compound & space group & theory & result \\
\hline
ZnCu2O4 & I41/amd, No. 141 & r2SCAN meta-GGA & D_calc 5.57 g/cc; ΔE vs. competing phases 36 meV/atom; atomization energy per atom 3.84 eV atom⁻¹ \\
Ni4Zn3As & Im-3m & r2SCAN meta-GGA & D_calc 8.91 g/cc; ΔE vs. competing phases 68 meV/atom; atomization energy per atom 3.43 eV atom⁻¹; electronic DOS g(E_F) 0.55 per eV per atom \\